Simulation summary

Task: estimate the PET-OMAD-S (machine-learned potential) result for MgTiZr2C (P4/mmm) (remark: without LO-TO splitting).
Answer: highest zone-center phonon frequency 606 cm-1

Q: What does PBEsol give for Ca2LaNbO6 (R3) (at 8 GPa) (remark: without LO-TO splitting)?
A: The highest zone-center phonon frequency is 745 cm-1.

Q: What does MACE-MPA-0 (machine-learned potential) give for BaCa2LaAu (P4/mmm, No. 123) (remark: without LO-TO splitting)?
A: The highest zone-center phonon frequency is 183 cm-1.

Task: estimate the PET-MAD-S 1.6 (machine-learned potential) result for BaSrZn2SiAl (P3m1, No. 156) (remark: without LO-TO splitting).
Answer: highest zone-center phonon frequency 254 cm-1

Q: What does r2SCAN give for Tl2VF6 (Fm-3m, No. 225) (+1.6% uniaxial deformation along [111]) (remark: doubtful: the cells may be in different spin or electronic states, so their differences needn't come from the stated change; without LO-TO splitting)?
A: The highest zone-center phonon frequency is 594 cm-1.

Task: estimate the PBEsol result for GaAlO3 (P2_1/m, No. 11) (with the lattice vectors of ScAlO3) (remark: without LO-TO splitting).
Answer: highest zone-center phonon frequency 728 cm-1

Task: estimate the SG4 result for Mg2ScCu3 (P4/mmm) (on the lattice of Mg2ScPd3) (remark: without LO-TO splitting).
Answer: highest zone-center phonon frequency 271 cm-1

Task: estimate the r2SCAN result for CuAlBr4 (copper(I) tetrabromoaluminate) (I-4, No. 82) (remark: without LO-TO splitting).
Answer: highest zone-center phonon frequency 386 cm-1